## Au3O4 (P21/c), Pt substituting for Au (site 2 of 2), 1 in 12
DFT (r2SCAN) results
lattice parameter along the a axis: 3.953 Å
lattice constant b: 9.033 Å
c-axis lattice parameter: 5.644 Å
average of the 4 shortest interatomic distances from the doping site: 2.012 Å
volume change per atom: -0.963 %

## tetragonal EuRh₂Ge₂ (I4/mmm, #139), (100) surface plane, 8.2 Å film
HSEsol results
workfunction: 4.11 eV

## rhombohedral TiTaCo₃Cu (R3m, #160), neutral missing Ti atom, 24-atom cell
DFT (r2SCAN) results
average DOS within approximately ±0.4 eV of the Fermi level: 0.975 states/eV per atom
degree of spin polarisation around EF: -10.50 %
total spin magnetic moment of the cell: 12.18 Bohr magnetons
highest spin magnetic moment among all atomic sites: 1.575 Bohr magnetons

## tetragonal YRuSi (P4/nmm, #129)
PET-OMAD-S (machine-learned potential) results
lowest optical phonon frequency at Γ (imaginary shown as negative): 120.4 cm-1